When the dissociative attachment process e + WO2H → O + W(O)H⁻ in the gas phase is calculated with CCSD(T)//ωB97X-D3(BJ) (remark: not checked against measurements; some of this molecule's thresholds have a large triples correction), the E_th (thermochemical, 0 K) is 5.86 eV. We ran r2SCAN on Pt substituting for Al at the (110) antiphase boundary in cubic Rh-Al compound RhAl (space group #221) (with a shift of 1/2[1-11], after sliding sideways from the ideal structure) and found that its Bader charge of Pt at the site nearest the fault plane is -1.03 e, its shortest interatomic distance from Pt at the site adjacent to the fault plane (closest site) is 2.583 Å, its Bader charge of Pt far from the fault is -0.78 e, its nearest-neighbor distance of Pt far from the fault is 2.664 Å and its relaxation volume at a bulk-like site far from the fault plane is 4.2 Å3. We ran r2SCAN on an O atom (bonded to 2 Ga and 1 Zn at 1.85 to 1.90 Å) in a-In–Ga–Zn–O with cation ratio In:Ga:Zn = 1:2:1 (defect-free, quenched sample 4) (remark: such values missed their lab check; a learned potential made the glass) and found that its oxygen-17 quadrupolar coupling C_Q is 5.57 MHz and its asymmetry parameter η of the electric field gradient tensor is 0.42. We ran r2SCAN+rVV10 on rev-vdW-DF2 geometries on an ordered monolayer of the thiol C2H6S (R-SH → RS* + ½ H2, R = ethyl) on bare Ru(0001) (5.29 molecules per nm², 1 per cell) (remark: not checked against measurements) and found that its reaction energy per molecule relative to the uncoated surface and gas-phase molecules (negative = favorable) is -2.41 eV and its work function of the unfunctionalized surface is 5.16 eV. We ran r2SCAN+rVV10 on the reaction Pt(MeCp)Me3 → C9H15Pt* + H* (dissociative adsorption) on Ir(111), with a quarter layer of O in fcc hollows (2×2) (1.02 nm² cell) and found that its ZPE correction to the activation barrier, relative to the adsorbed state is -0.15 eV, its zero-point energy correction to the transition-state energy relative to the separated reactants is -0.15 eV, its zero-point vibrational contribution to ΔE_ads in the pre-reaction state is 0.00 eV and its zero-point correction to ΔE_rxn, from the separated reactants to the product is -0.12 eV. When an H atom (of a hydroxyl; nearest O at 0.973 and 1.96 Å; its O has Zn at 2.05 Å (which has 3 O), In at 2.14 Å (5 O)) at interstitial H (charge -1; as a hydroxyl; nearest metals Zn at 2.6 Å, In at 2.8 Å, Ga at 2.9 Å, Ga at 2.9 Å and In at 3.1 Å) in amorphous InGaZnO4 of low density (5.53 g/cm³) is calculated with HSE06 on r2SCAN geometries (remark: such values missed their lab check, which had only other elements; a learned potential made the glass; it may ionize in a larger cell; metals trap two of the electrons, and in HSE06 such forms are almost never as stable as charge +1), the ²H QCC (C_Q) is 0.271 MHz and the asymmetry parameter η of the electric field gradient tensor is 0.04. When a Ga atom (bonded to 4 O; 2.45 Å from the defect) at interstitial H (charge -1; as a hydroxyl; nearest metals Ga at 2.4 Å, Ga at 2.5 Å, In at 2.6 Å, Zn at 3.0 Å and In at 3.1 Å) in amorphous In-Ga-Zn oxide (In:Ga:Zn = 5:1:3) is calculated with HSE06 on r2SCAN geometries (remark: such values missed their lab check; a learned potential made the glass; it may ionize in a larger cell; metals trap two of the electrons, and in HSE06 such forms are almost never as stable as charge +1; includes a lasting rearrangement of the glass; the sign means little, as η is near 1), the gallium-71 quadrupolar coupling C_Q is -17.2 MHz. We ran ωB97M-V/C-PCM//B3LYP-D4 on Si-O bond breaking by F⁻(aq) in SiO2 modeled as a Si(OH)3-OSi(OH)3 cluster (no further explicit waters, etchant at 1 mol/L, associative path) (remark: this method missed its lab check; with so few waters the separated reactants lie too high, so the etchant seems too reactive) and found that its free energy of activation ΔG_act (25 °C, max. rise from reactants or any prior minimum) is 41.8 kJ mol⁻¹ and its log10 of the reaction rate per bond in 1/s from the Eyring equation at 25 °C with 1 M etchant is 5.5. We ran r2SCAN+rVV10 on r2SCAN geometries on Li_i in amorphous Na2Si2O5 (charge +1, Fermi level at mid-gap, mean over cells' lowest sites) (remark: not checked against measurements; a learned potential made the glass) and found that its solution energy relative to bulk Li is -2.31 eV and its formation energy with μ_Li set to the energy of an isolated Li atom is -3.93 eV. We ran r2SCAN on a Zn-on-Si substitution in hexagonal titanium silicide Ti5Si3 (space group #193) (rich limits set by the pure elements or spontaneous vacancies, ignoring other compounds) (remark: not checked against measurements) and found that its Zn impurity formation energy in the Ti-rich limit, referenced to bulk Zn is -0.34 eV and its Zn impurity formation energy in the Si-rich limit, referenced to bulk Zn is 1.83 eV. We ran HISS on host O atom near the interface of a-Al2O3 on a-InGaZn4O7 (5.1 Å into the amorphous Al2O3 from interface 2, total charge +1, reaction: O-H → H on another O, sought towards the channel's middle) (remark: one path at one site in one model; not checked against measurements) and found that its activation energy of the forward reaction is 1.69 eV. When the reaction O-[C5H13O2Si]* + Hf(MeCp)2Me(OMe) → O-Hf(MeCp)2(OMe)* + [C5H13O2Si]Me* (Hf(MeCp)2Me(OMe) = methoxo(methyl)bis(methylcyclopentadienyl)hafnium) at a full inhibitor layer of trimethoxy(propyl)silane (bound by Si(nPr)(OMe)3 + H* → SiC5H13O2* + CH4O; 2.5 per nm²), less one molecule per cell, on a-HfO2 (6.7 OH/nm²) (1.19 nm² cell, gas at 10 Pa) is calculated with transition-state theory on rev-vdW-DF2//r2SCAN+rVV10 (remark: not checked against measurements; a spectator ligand has slipped on or left its metal; an unconfirmed saddle; one patch of a glass that a learned potential made; with estimated vibrations), the log10 of the rate constant from the adsorbed state in s⁻¹ at 250 °C is -10.6. We ran HSE06 on Cl on O's site in YAG (Y3Al5O12) (space group Ia-3d) (remark: a lower state may be missing; a charge may not be stable; this method missed its lab check on levels) and found that its PL FWHM (300 K, hole capture, initial charge 0) is 0.63 eV. When the reaction MoO2Cl2 → MoO2Cl2* (between the inhibitors) at a full inhibitor layer of hexafluoroacetylacetone (enol) (bound by Hhfac → C5HO2F6* + ½ H2; 2.6 per nm²) on Mo(110) (clean surface) (1.54 nm² cell) is calculated with optB88-vdW//r2SCAN+rVV10 (remark: not checked against measurements; the inhibitors move aside, over an unknown barrier; the top may be a constrained point on the way into the layer), the TS energy relative to separated reactants is 0.68 eV and the barrier height measured from the adsorbed state is 1.13 eV. When ZrO2 (polar orthorhombic, Pca2_1) co-doped with Gd on 12.5% and Ge on 6.25% of cation sites, with charge-compensating vacancies on 3.12% of the O sublattice (stress-free, one quasi-random Zr26Gd4Ge2O62 cell, single domain, axis 1 the long one and 3 along the polarization as counted from fluorite) is calculated with PBEsol (remark: not checked against measurements; the polar phase is strongly distorted), the elastic constant C11 is 284 GPa, the elastic constant C22 is 349 GPa, the elastic constant C33 is 332 GPa, the elastic constant C23 is 115 GPa, the elastic constant C13 is 98 GPa and the elastic constant C12 is 117 GPa. We ran r2SCAN on Al on Ge's site next to a vacancy of O in rutile GeO2 (space group P42/mnm) (charge +1) and found that its Bader atomic charge at a single O site (distance to defect centre: 1.8 Å) is -1.38 e, its mean QTAIM charge q(O) of 2 atoms 2.0 Å from the centre of the defect is -1.38 e, its Bader atomic charge at a single O site (distance to defect centre: 2.2 Å) is -1.39 e, its Bader atomic charge at a single Ge site (distance to defect centre: 2.5 Å) is 2.50 e, its Bader atomic charge at a single O site (distance to defect centre: 2.8 Å) is -1.41 e and its mean QTAIM charge q(O) of 4 atoms 2.9 Å from the centre of the defect is -1.27 e.